Q: What does r²SCAN shifted to the HSE06 gap give for MoTaBa2N5 (space group Cmc21, No. 36)?
A: The refractive index at 589 nm (along a) is 2.93, the refractive index at 589 nm (along b) is 2.78 and the refractive index at 589 nm (along c) is 2.53.

Task: estimate the r²SCAN+rVV10 result for C6N4S2Cl2 (space group P21/c, No. 14).
Answer: electrons per atom (filled shells, C 2p) 2.4, band centre from the valence band top (filled shells, C 2p) -5.90 eV, electrons per atom (filled shells, N 2p) 3.5, band centre from the valence band top (filled shells, N 2p) -4.14 eV, electrons per atom (filled shells, S 3p) 3.0 and band centre from the valence band top (filled shells, S 3p) -4.79 eV

Task: estimate the r2SCAN meta-GGA result for Ni6Si2P (space group P-62m, No. 189).
Answer: mean Bader charge (Ni) -0.08 e, mean Bader charge (Si) 0.43 e and mean Bader charge (P) -0.41 e

Task: estimate the r2SCAN meta-GGA result for CrAu8 (space group I4/mmm).
Answer: energy of formation -0.04 eV/atom

Task: estimate the r²SCAN + SOC result for Tl2GeOS2 (space group P-1).
Answer: r2SCAN gap with the coupling 2.18 eV

Task: estimate the r2SCAN meta-GGA result for Ni5FeAs (space group P4/mmm, No. 123).
Answer: largest spin moment within a sphere 3.32 μB

Task: estimate the r2SCAN meta-GGA result for AlAgBa3 (space group P21/m, No. 11).
Answer: volume 42.0 Å³/atom

Q: What does HSE06 hybrid DFT give for AlLaS3 (space group Pna21, No. 33)?
A: The calculated band gap is 3.44 eV.

Q: What does r²SCAN shifted to the HSE06 gap + SOC give for LaH2At (space group Pmmn, No. 59)?
A: The refractive index at long wavelengths is 2.70, the electronic permittivity is 7.30, the refractive index at 589 nm is 3.03, the birefringence at long wavelengths is 0.128, the birefringence at 589 nm is 0.246 and the onset of direct absorption at 1 per μm is 2.58 eV.

Q: What does r2SCAN meta-GGA give for Pt2Ir (space group I4/mmm, No. 139)?
A: The unscreened plasma energy of free electrons is 7.90 eV, the least unscreened plasma energy over polarisations is 7.83 eV, the plasmonic quality −ε1/ε2 at 633 nm is 0.97, the sunlight absorbed by an opaque piece is 19 %, the daylight through a 10 nm film is 13 % and the width of hyperbolic range is 0.00 eV.

Q: What does r²SCAN+U give for VBaRbF6 (space group P3m1, No. 156)?
A: The other spins edge below the valence band top is 3.39 eV and the other spins edge above the conduction band bottom is 1.18 eV.

Q: What does r2SCAN meta-GGA give for PtPd6Mn2 (space group C2/m, No. 12)?
A: The volume is 14.9 Å³/atom.

Q: What does r2SCAN meta-GGA give for Cu3NaO2 (space group Ibam, No. 72)?
A: The distance to the next valence band is 0.00 eV.

Q: What does r²SCAN+U give for Ce2U3O10 (space group P-1)?
A: The calculated band gap is 0.00 eV.

Task: estimate the r²SCAN+rVV10 result for Co(BC4N4)2·2H2O (space group C2, No. 5).
Answer: energy of formation -0.06 eV/atom

Task: estimate the r2SCAN meta-GGA result for GaYLa (space group Pnma, No. 62).
Answer: mean spins with what they induce (La) 0.65 μB and mean spins with what they induce (Y) 0.33 μB

Task: estimate the r2SCAN meta-GGA result for HoMoB4 (space group Pbam).
Answer: electron density of states mass 1.7 m_e, effective density of conduction states at 300 K 5.5e+19 per cm³, distance to the next conduction band 0.03 eV, hole mass 0.46 m_e, hole density of states mass 1.4 m_e and effective density of valence states at 300 K 4.3e+19 per cm³

Q: What does r2SCAN meta-GGA give for ZnPtIrHf (space group F-43m, No. 216)?
A: The unscreened plasma energy of free electrons is 5.78 eV, the lowest plasmon is 15.15 eV, the plasmonic quality −ε1/ε2 at 633 nm is 0.36, the sunlight absorbed by an opaque piece is 41 %, the daylight through a 10 nm film is 43 % and the mean interband ε2 from 800 to 2500 nm is 33.

Task: estimate the r2SCAN meta-GGA result for ordered LaGa0.5Al3.5 (space group P-4m2, No. 115).
Answer: plasma frequency 4.50 eV, rms Fermi velocity 5.98 ×10⁵ m/s, resistivity times mean free path 16.2 ×10⁻¹⁶ Ω m², lowest plasma frequency 4.45 eV, highest plasma frequency 4.60 eV and resistivity times mean free path along best axis 14.6 ×10⁻¹⁶ Ω m²

Q: What does r2SCAN meta-GGA give for Ru-99 Moessbauer spectrometry of RuMg3Y4 (space group P4/mmm, No. 123)?
A: The isomer shift against Ru metal (Ru) is -0.11 mm/s, the quadrupole coupling (Ru) is 0.05 mm/s, the field gradient Vzz (Ru) is 0.70 ×10²¹ V/m² and the field gradient's asymmetry (Ru) is 0.00.

Task: estimate the r2SCAN meta-GGA result for VAg3F8 (space group C222, No. 21).
Answer: electron mass (along c) 2.1 m_e, electron mass (along b) 12 m_e and electron mass (along a) 13 m_e

Task: estimate the r2SCAN meta-GGA result for NiLi2P2 (space group P4/mbm, No. 127).
Answer: interband ε2 (0.5 eV) 9.6, interband ε2 (0.75 eV) 3.5, interband ε2 (1 eV) 2.9, interband ε2 (1.25 eV) 2.6, interband ε2 (1.5 eV) 2.7 and interband ε2 (2 eV) 3.8

Task: estimate the r²SCAN+rVV10 result for Tl3I2Br (space group Immm, No. 71).
Answer: hole mass (along b) 0.35 m_e, hole mass (along c) 0.45 m_e and hole mass (along a) 0.46 m_e

Q: What does r2SCAN meta-GGA give for AuNi8 (space group I4/mmm, No. 139)?
A: The sizes of spin moments (with spin-orbit coupling, Ni) is 0.80 μB and the net spin moment (with spin-orbit coupling) is 5.87 μB per formula unit.